First-principles data

formula; case; functional; remark; result
OH-terminated m-ZrO2(-111) (4.5 bridging OH nm⁻²); Si atom (bonded to N and 3 C) of intact adsorbed SiMe3(NMe2), adsorbate coverage of 0.75 per nm²; PBEsol ΔSCF on r2SCAN+rVV10 geometries; "not checked against measurements; a bond of the surface opens"; Si 2p3/2 CLS (reference: Si bonded to N and 3 C in SiMe3(NMe2) vapor) -0.28 eV
bare Ir(111) slab; Si atom (bonded to H and 3 Cl, and to Ir of the surface) of intact adsorbed SiHCl3, adsorbate coverage of 0.98 per nm²; r2SCAN ΔSCF on r2SCAN+rVV10 geometries; "not checked against measurements; partly dissociated, with a bond stretched by over 18%; at best metastable, as a reacted form is lower"; "EB(Si 2p3/2) + φ(adsorbate-free surface) − EB(Si 2p3/2 of gaseous SiHCl3, site bonded to H and 3 Cl) -3.05 eV; initial-state part of the Si 2p3/2 shift (relative to Si bonded to H and 3 Cl in gaseous SiHCl3, after adding the adsorbate-free surface's work function) -0.12 eV; final-state (screening) part of the Si 2p3/2 shift (relative to Si bonded to H and 3 Cl in gaseous SiHCl3, after adding the adsorbate-free surface's work function) -2.93 eV"
hydroxyl-covered monoclinic HfO2(-111) with OH densities of 2.3 nm⁻² (terminal) and 2.3 nm⁻² (bridging); Si atom (bonded to O and 3 C) of intact adsorbed SiMe3(OMe), adsorbate coverage of 0.76 per nm²; HSE06 ΔSCF on r2SCAN+rVV10 geometries; "not checked against measurements; at best metastable, as a reacted form is lower"; core-level Si 2p3/2 binding-energy shift (relative to Si bonded to O and 3 C in gaseous SiMe3(OMe)) 0.26 eV
amorphous SiO2 bearing 4.1 OH groups per square nanometer; "Si atom (in H2ISi; bonded to 2 H and I, and to O of the surface) of the adsorbed product of the step O-H* + SiH2I2 → O-SiH2I* + HI, adsorbate coverage of 0.69 per nm²"; HSE06 ΔSCF on r2SCAN+rVV10 geometries; "not checked against measurements; one small patch, and a learned potential made the glass; the surface is metastable, as it has a lower form; the product may have lower forms"; Si 2p3/2 binding energy shift with respect to Si bound to 2 H and 2 I atoms in gaseous SiH2I2 -0.05 eV
amorphous Si3N4 bearing 4.3 NH2 groups and 4.3 NH groups per square nanometer; "Si atom (in F3Si; bonded to 3 F, and to N of the surface) of reacted SiF4 (split into F3Si (on N) and F (on Si)), adsorbate coverage of 0.86 per nm²"; HSE06 ΔSCF on r2SCAN+rVV10 geometries; "not checked against measurements; one small patch, and a learned potential made the glass; the surface is metastable, as it has a lower form; other products may be lower"; ΔEB(Si 2p3/2) relative to Si bound to 4 F in SiF4(g) -3.97 eV
clean CoSi2(111) with the surface stacking sequence Si/Co/Si; Si atom (bonded to 2 Cl, and to Co and Si of the surface) of intact adsorbed SiCl2, adsorbate coverage of 0.91 per nm²; PBEsol ΔSCF on r2SCAN+rVV10 geometries; not checked against measurements; work-function-corrected Si 2p3/2 binding energy shift vs. Si with 2 bonded Cl neighbours in SiCl2 vapour (Φ of the adsorbate-free surface added) -3.27 eV
bare α-Al2O3(0001); Si atom (bonded to 3 O of the surface) of reacted SiF2 (split into Si (on O) and 2 × F (on Al)), coverage 0.73 per nm²; PBEsol ΔSCF on r2SCAN+rVV10 geometries; "not checked against measurements; other products may be lower"; ΔEB(Si 2p3/2) relative to Si bound to 2 F in SiF2(g) -3.70 eV
bare Rh(111) slab; "Si atom (in C2H6Si; bonded to 2 C, and to 3 Rh of the surface) of reacted SiMe3Cl (split into C2H6Si (on Rh), CH3 (on Rh) and Cl (on Rh)), adsorbate coverage of 1.01 per nm²"; r2SCAN ΔSCF on r2SCAN+rVV10 geometries; "not checked against measurements; other products may be lower"; "vacuum-referenced Si 2p3/2 binding-energy shift (work function of the adsorbate-free surface added) vs. Si bonded to 3 C and Cl in gas-phase trimethylsilyl chloride -2.55 eV; initial-state part of the Si 2p3/2 shift (relative to Si bonded to 3 C and Cl in gaseous SiMe3Cl, after adding the adsorbate-free surface's work function) 0.57 eV; final-state (screening) part of the Si 2p3/2 shift (relative to Si bonded to 3 C and Cl in gaseous SiMe3Cl, after adding the adsorbate-free surface's work function) -3.12 eV"
clean (110)-oriented RuAl surface; Si atom (bonded to 4 F, and to 2 Ru of the surface) of intact adsorbed SiF4, adsorbate coverage of 1.00 per nm²; RPBE ΔSCF on r2SCAN+rVV10 geometries; "not checked against measurements; partly dissociated, with a bond stretched by over 18%; at best metastable, as a reacted form is lower"; work-function-corrected Si 2p3/2 binding energy shift vs. Si with 4 bonded F neighbours in SiF4 vapour (Φ of the adsorbate-free surface added) -5.17 eV
bare NiSi(010), in the setting Pnma, whose b is the shortest axis; "Si atom (in ClH2Si; bonded to 2 H and Cl, and to Si of the surface) of reacted SiH2Cl2 (split into ClH2Si (on Ni and Si) and Cl (on Si)), coverage 0.89 per nm²"; RPBE ΔSCF on r2SCAN+rVV10 geometries; "not checked against measurements; the thin slab distorts; the surface is metastable, as it has a lower form; other products may be lower"; chemical shift of the silicon 2p3/2 binding energy relative to Si with 2 H and 2 Cl neighbours in SiH2Cl2 vapour, with the surface's pre-adsorption work function added -3.48 eV
unpassivated silicon (100) in the p(2×2) tilted-dimer structure; "Si atom (in C3H9Si; bonded to 3 C, and to Si of the surface) of the adsorbed product of the step SiMe3Cl → SiMe3* + Cl*, adsorbate coverage of 0.85 per nm²"; HSE06 ΔSCF on r2SCAN+rVV10 geometries; "not checked against measurements; the product may have lower forms"; Si 2p3/2 XPS chemical shift vs. Si bonded to 3 C and one Cl in gas-phase TMCS -2.12 eV
bare Ru(0001) slab; "Si atom (in C8H20N2Si; bonded to 2 N, and to 2 Ru of the surface) of reacted SiH2(NEt2)2 (split into C8H20N2Si (on Ru) and 2 × H (on Ru)), adsorbate coverage of 0.63 per nm²"; RPBE ΔSCF on r2SCAN+rVV10 geometries; "not checked against measurements; other products may be lower"; core-level Si 2p3/2 binding-energy shift (relative to Si bonded to 2 H and 2 N in gaseous SiH2(NEt2)2, after adding the adsorbate-free surface's work function) -0.89 eV
amorphous InGaZnO4 bearing 6.9 OH groups per square nanometer; "Si atom (in SiH2; bonded to 2 H, and to 2 O of the surface) of reacted SiH2I2 (split into SiH2 (on O), I (on Zn) and I (on In)), adsorbate coverage of 0.86 per nm²"; r2SCAN ΔSCF on r2SCAN+rVV10 geometries; "not checked against measurements; one small patch, and a learned potential made the glass; the surface is metastable, as it has a lower form; other products may be lower"; "Si 2p3/2 binding energy shift with respect to Si bound to 2 H and 2 I atoms in gaseous SiH2I2 -2.12 eV; Si 2p3/2 initial-state CLS (vs. Si bonded to 2 H and 2 I in gas-phase SiH2I2) -1.74 eV; electronic relaxation component of the Si 2p3/2 core-electron binding energy (CEBE) shift from Si coordinated by 2 H and 2 I in gas-phase SiH2I2 -0.38 eV"
hydroxylated wz-ZnO(0001) (5.6 μ-OH nm⁻²); "Si atom (in C3H9Si; bonded to 3 C, and to O of the surface) of the adsorbed product of the step O-H* + SiMe3(NMe2) → O-SiMe3* + HNMe2, adsorbate coverage of 0.92 per nm²"; r2SCAN ΔSCF on r2SCAN+rVV10 geometries; "not checked against measurements; the slab has an unscreened polarization field; the product may have lower forms"; "Si 2p3/2 CLS (reference: Si bonded to N and 3 C in SiMe3(NMe2) vapor) -1.68 eV; initial-state part of the Si 2p3/2 shift (relative to Si bonded to N and 3 C in gaseous SiMe3(NMe2)) -0.63 eV; final-state (screening) part of the Si 2p3/2 shift (relative to Si bonded to N and 3 C in gaseous SiMe3(NMe2)) -1.05 eV"
clean (100)-oriented TiN surface; Si atom (bonded to 3 H and N, and to N of the surface) of intact adsorbed trisilylamine, adsorbate coverage of 0.86 per nm²; PBEsol ΔSCF on r2SCAN+rVV10 geometries; "not checked against measurements; at best metastable, as a reacted form is lower"; Si 2p3/2 core-level shift with respect to gaseous SiH3(NSi2H6) (its Si bound to 3 H and N) after addition of the adsorbate-free surface work function -2.58 eV
bare Co(0001); "Si atom (in C2H6Si; bonded to 2 C, and to 3 Co of the surface) of reacted SiMe3Cl (split into C2H6Si (on Co), CH3 (on Co) and Cl (on Co)), coverage 1.19 per nm²"; PBEsol ΔSCF on r2SCAN+rVV10 geometries; "not checked against measurements; other products may be lower"; vacuum-referenced Si 2p3/2 binding-energy shift (work function of the adsorbate-free surface added) vs. Si bonded to 3 C and Cl in gas-phase trimethylsilyl chloride -2.44 eV
hydroxylated MgO(111), with 13.1 bridging OH per nm²; Si atom (bonded to 4 Cl, and to O of the surface) of intact adsorbed SiCl4, coverage 1.09 per nm²; r2SCAN ΔSCF on r2SCAN+rVV10 geometries; "not checked against measurements; a bond of the surface opens"; "ΔEB(Si 2p3/2) relative to Si bound to 4 Cl in SiCl4(g) -3.87 eV; Si 2p3/2 BE shift, initial-state part (reference: Si bonded to 4 Cl in gas-phase SiCl4) -2.88 eV; Si 2p3/2 final-state shift (screening part only) vs. Si bonded to 4 Cl in SiCl4(g) -0.99 eV"
Mo(110), with half a layer of O in threefold hollows (2×1); "Si atom (in C6H16NSi; bonded to 2 H and N, and to O of the surface) of reacted SiH3(NiPr2) (split into C6H16NSi (on O) and H (on Mo)), coverage 0.89 per nm²"; RPBE ΔSCF on r2SCAN+rVV10 geometries; "not checked against measurements; other products may be lower"; Si 2p3/2 core-level shift with respect to gaseous SiH3(NiPr2) (its Si bound to 3 H and N) after addition of the adsorbate-free surface work function -0.18 eV
bare Cu(111); "Si atom (in C3H7Cl2Si; bonded to C and 2 Cl, and to 2 Cu of the surface) of reacted Si(nPr)Cl3 (split into C3H7Cl2Si (on Cu) and Cl (on Cu)), coverage 1.14 per nm²"; RPBE ΔSCF on r2SCAN+rVV10 geometries; "not checked against measurements; other products may be lower"; core-level Si 2p3/2 binding-energy shift (relative to Si bonded to C and 3 Cl in gaseous Si(nPr)Cl3, after adding the adsorbate-free surface's work function) -3.19 eV
clean (10-10)-oriented AlN surface; Si atom (bonded to 2 H and 2 Cl) of intact adsorbed SiH2Cl2, adsorbate coverage of 1.08 per nm²; PBEsol ΔSCF on r2SCAN+rVV10 geometries; "not checked against measurements; at best metastable, as a reacted form is lower; less sure, as electrons probably drifted into a level that the hole pulls down"; Si 2p3/2 binding energy shift with respect to Si bound to 2 H and 2 Cl atoms in gaseous SiH2Cl2 -0.54 eV
bare C54-TiSi2(001); Si atom (bonded to 3 Cl and Si) of intact adsorbed Si2Cl6, coverage 0.64 per nm²; PBEsol ΔSCF on r2SCAN+rVV10 geometries; "not checked against measurements; the thin slab distorts; the surface is metastable, as it has a lower form; partly dissociated, with a bond stretched by over 18%; at best metastable, as a reacted form is lower; a bond of the surface opens"; Si 2p3/2 CLS (reference: Si bonded to 3 Cl and Si in Si2Cl6 gas, adsorbate-free surface WF added) -3.09 eV